{"formula": "ZnBe3Se4", "sg": "P63mc", "case": "carriers: holes", "xc": "PBEsol, with the gap widened to HSE06's", "optical dielectric constant ε_∞ with the gap opened to match HSE06": 5.7, "ε_static (E_g widened to the HSE06 value)": 7.7}
{"formula": "WSeS", "sg": "R3m", "case": "carriers: electrons", "xc": "PBEsol, with the gap widened to HSE06's", "optical dielectric constant ε_∞ with the gap opened to match HSE06": 10.7, "ε_static (E_g widened to the HSE06 value)": 10.9}
{"formula": "BeAl2C2", "sg": "R3m", "case": "carriers: electrons", "xc": "PBEsol, with the gap widened to HSE06's", "optical dielectric constant ε_∞ with the gap opened to match HSE06": 6.8, "ε_static (E_g widened to the HSE06 value)": 14.7}
{"formula": "rhombohedral BN", "case": "carriers: holes", "xc": "PBEsol, with the gap widened to HSE06's", "optical dielectric constant ε_∞ with the gap opened to match HSE06": 3.7, "ε_static (E_g widened to the HSE06 value)": 5.0}